DFT results

We ran DFT (PBE) on NbLaBa2O6 (C2/m, #12) and found that its computed Eg is 3.12 eV.
When SnS4 (P1) is calculated with r2SCAN+rVV10, the net magnetic moment μ is 0.00 Bohr magnetons per atom.
We ran HSE06 hybrid DFT on CsLuMnSe3 (Cmcm) and found that its computed Eg is 3.06 eV.
We ran r2SCAN meta-GGA on TlHgY (P-3m1, #164) and found that its ΔHf is -0.43 eV per atom.
When Sn3PtRh2Zr3 (Imm2, #44) is calculated with r2SCAN meta-GGA, the computed Eg is 0.00 eV.
In the lab, SrLi2GeS4 (I-42m) shows a density of 3.027 g/cm³ (tetragonal, calculated from X-ray cell). We ran DFT (PBE) on SrLi2GeS4 (I-42m, #121) and found that its crystal density is 2.94 g/cc, its decomposition energy ΔEd (compound minus competing phases) is -27 meV atom⁻¹ and its crystal binding energy relative to isolated atoms is 3.86 eV per atom.
We ran r2SCAN+U on CrNiAc2O6 (I4/m, #87) and found that its crystal density is 8.95 g/cc and its decomposition energy ΔEd (compound minus competing phases) is -20 meV atom⁻¹.
When OsReHo2B4 (Pmn2_1, #31) is calculated with DFT (PBE), the average volume per atom is 12.5 Å³ per atom.